First-principles data

Q: What does AM05 give for Si (space group C2/m) (+4.5% biaxial strain in the (001) plane, other dimensions held)?
A: The calculated band gap is 0.15 eV.
Measurements on unstrained Si (crystalline, Fd-3m) find a band gap of 1.1 eV.